rev-vdW-DF2 run on solid Ru(C9H11O)(C5H5) (C9H11O has SMILES CCCC([O-])=C1C=CC=C1), molecular crystal, space group P212121, 4 formula units per primitive cell, hypothetical packing copied from the Fe analogue finished: d_avg(Ru–C) = 2.184 Å, minimum intermolecular C–H distance = 2.66 Å, intermolecular d_min(H···H) = 2.16 Å, minimum intermolecular O–H distance = 2.49 Å, minimum intermolecular Ru–C distance = 4.05 Å
rev-vdW-DF2 run on solid Ru(C5H4F)2 (C5H4F has SMILES Fc1cc[cH-]c1), hypothetical P21/c molecular crystal with 4 formula units in the primitive cell, packing taken from the Fe analog finished: d_avg(Ru–C) = 2.186 Å, minimum intermolecular F–H distance = 2.54 Å, minimum intermolecular C–H distance = 2.88 Å, intermolecular d_min(C···C) = 3.46 Å, minimum intermolecular Ru–C distance = 4.11 Å
rev-vdW-DF2 run on solid Ru(C5H4I)(C5H5) (C5H4I has SMILES Ic1cc[cH-]c1), molecular crystal, space group Pc, 4 formula units per primitive cell, hypothetical packing copied from the Fe analogue finished: d_avg(Ru–C) = 2.184 Å, minimum intermolecular C–H distance = 2.42 Å, intermolecular d_min(I···I) = 3.76 Å, intermolecular d_min(C···C) = 3.24 Å, minimum intermolecular Ru–C distance = 4.20 Å
rev-vdW-DF2 run on solid Ru(C5Me5)2, molecular crystal, space group Cmce, 2 formula units per primitive cell, hypothetical packing copied from the Fe analogue finished: d_avg(Ru–C) = 2.181 Å, intermolecular d_min(C···C) = 3.42 Å, minimum intermolecular C–H distance = 2.85 Å, intermolecular d_min(H···H) = 2.37 Å
rev-vdW-DF2 run on solid Ru(C6H5O)(C5H5) (C6H5O has SMILES [O-]C=C1C=CC=C1), molecular crystal, space group P212121, 4 formula units per primitive cell, hypothetical packing copied from the Fe analogue finished: d_avg(Ru–C) = 2.187 Å, minimum intermolecular C–H distance = 2.64 Å, minimum intermolecular O–H distance = 2.41 Å, intermolecular d_min(H···H) = 2.29 Å, minimum intermolecular Ru–C distance = 4.31 Å